DFT results

[DFT-PBEsol] CuAl2-type FeSn₂, [100]–[001] shear strain: +3%: magnetization M = 0.46 Bohr magnetons per atom